HSE06-D3(BJ)//r²SCAN+rVV10 with a ωB97M-V cluster correction gives the etch step (*O)2SiF2 + ClF3(g) → (*O)SiF3 + *OClF2 (ClF3 breaking the Si-O back bond; once the site has reacted with 1 HF) on a-SiO₂ with 4.1 F atoms/nm² (1.45 nm² slab cell, reaction at the Si with starting bonds of 1.56 and 1.57 Å to F and 1.60 and 1.60 Å to O, of which the 1.60 Å one is cleaved) (remark: not checked against measurements; one patch of a glass that a learned potential made; one site of one small amorphous model; the surface is metastable, as it has a lower form) an adsorption energy E_ads before reaction (negative = exothermic) of -0.29 eV and an E(product) − E(separated reactants) of -0.27 eV.
HSE06-D3(BJ)//r²SCAN+rVV10 predicts that the etch step (*Si)GeH2Cl + H2O(g) → *SiH + GeH2Cl(OH)(g) (H2O breaking the last Ge-Si back bond) on Si(111):H (1 H per top Si) (periodic slab with a lateral area of 1.15 nm²) (remark: not checked against measurements) has an adsorption energy E_ads before reaction (negative = exothermic) of -0.23 eV, a ΔE (separated reactants → separated products) of 0.51 eV, an energy of the adsorbed products relative to the separated reactants of 0.23 eV and an energy required to desorb the volatile reaction product of 0.28 eV.
HSE06-D3(BJ)//r²SCAN+rVV10 gives the etch step (*Ge)GeF3 + H2O(g) → *GeH + GeF3(OH)(g) (H2O breaking the last Ge-Ge back bond; once the site has reacted with 2 F2) on Ge(111):F (1 F per top Ge) (periodic slab with a lateral area of 1.25 nm²) (remark: not checked against measurements; an adsorbed atom starts beneath the surface) an adsorption energy E_ads before reaction (negative = exothermic) of -0.61 eV.